Calculated properties

Within MACE-MPA-0 (machine-learned potential), Ga6ScY2 in P6/mmm (remark: doubtful: the cell is unstable against strain in DFT) is found to have a bulk modulus of 67 GPa.